Calculations on a Zn atom (bonded to 5 O; 3.79 Å from the defect) at interstitial H (charge -1; as H on metal; nearest metals In at 1.8 Å, Zn at 1.8 Å, Zn at 2.8 Å, Zn at 2.9 Å and Zn at 3.0 Å) in amorphous indium zinc oxide with an atomic In:Zn ratio of 1:5 with r2SCAN (remark: not checked against measurements; a learned potential made the glass; usually not the lowest form at this charge; without the cell's charged background, about 0.2 eV higher per unit of positive charge; with the core hole its sign may differ) yield an initial-state Zn 1s binding-energy shift (relative to its element's mean in the defect-free film) of 0.04 eV and an initial-state Zn 1s binding-energy shift (relative to the same atom without the defect) of 0.02 eV.
With r2SCAN, we obtain for a Zn atom (bonded to 4 O; 3.53 Å from the defect) at an O vacancy (charge 0; the missing O was bonded to 1 In and 3 Zn; nearest metals Zn at 1.8 Å, Zn at 1.9 Å, In at 2.2 Å, Zn at 2.8 Å and Zn at 3.4 Å) in amorphous indium zinc oxide with an atomic In:Zn ratio of 1:3 (remark: not checked against measurements; a learned potential made the glass; with the core hole its sign may differ) an initial-state Zn 1s binding-energy shift (relative to its element's mean in the defect-free film) of -0.22 eV and an initial-state Zn 1s binding-energy shift (relative to the same atom without the defect) of 0.09 eV.